Computed values

Within r2SCAN, BaFe2GeSe6 (space group P-1, #2) is found to have a formation enthalpy of -0.79 eV/atom.
Within r²SCAN+rVV10, Co2RuSb4 (space group Pc, #7) is found to have a formation enthalpy of -0.08 eV/atom.
Within r²SCAN+U, MnO6SnV (space group P2_1/c, #14) is found to have a formation enthalpy of -2.07 eV/atom.
silver tellurite (space group P2_1/c, #14) was studied in HSE06, where its formation enthalpy equals -0.54 eV/atom.
Within r²SCAN+rVV10, Bi5In2Ni3 (space group P2/m, #10) is found to have a formation enthalpy of -0.06 eV/atom.
Within r²SCAN+U, O6OsTi2 (space group P2_1/c, #14) is found to have a formation enthalpy of -2.55 eV/atom.
CuSbTi (space group F-43m, #216) was studied in r²SCAN+rVV10, where its formation enthalpy equals -0.13 eV/atom.
Within r2SCAN, Hf7Si (space group P2_1/m, #11) is found to have a formation enthalpy of -0.23 eV/atom.
Within r²SCAN+rVV10, BiCoS5Y (space group P-1, #2) is found to have a formation enthalpy of -0.90 eV/atom.
NaO3Os (space group R-3, #148) was studied in r2SCAN, where its formation enthalpy equals -1.41 eV/atom.
Within r²SCAN+rVV10, Ga2HfS6Zn (space group P1, #1) is found to have a formation enthalpy of -1.14 eV/atom.
Within r2SCAN, Cr4H10Mn5Tc (space group P4/m, #83) is found to have a formation enthalpy of -0.01 eV/atom.
Within r²SCAN+U, CrO8V3 (space group P-1, #2) is found to have a formation enthalpy of -2.41 eV/atom.
Al5N4 (space group P3m1, #156) was studied in r2SCAN, where its formation enthalpy equals -1.42 eV/atom.
O5SbY2 (space group P2_1, #4) was studied in r²SCAN+rVV10, where its formation enthalpy equals -3.09 eV/atom.
Within r2SCAN, AlAs7Ga6 (space group R3m, #160) is found to have a formation enthalpy of -0.48 eV/atom.